DFT results

Crystal & Functional & Remark & ΔG_ads (harmonic approximation, 200 °C, 10 Pa) [eV] & ΔG_ads (harmonic approximation, 300 °C, 10 Pa) [eV] & ΔG_ads (harmonic approximation, 400 °C, 10 Pa) [eV] \\
\hline
C2H2 adsorbed on N-terminated ε-TaN(10-11) & r²SCAN+rVV10//rev-vdW-DF2 & the same calculation in rev-vdW-DF2 missed its lab check on binding energies & -2.71 & -2.45 & -2.19 \\